Computed values

- TaMo10 [No. 12]: DFT-r2SCAN lattice constant a 13.04 Å, lattice constant b 4.470 Å, lattice constant c 6.891 Å, density 10.88 g/cm³, mean distance to the nearest neighbour 2.720 Å, β of the conventional cell 120.0 °